DFT (PBE) run on K₃MoF₆ in Fm-3m, No. 225, at 15 GPa finished: net moment = 0.30 μB/atom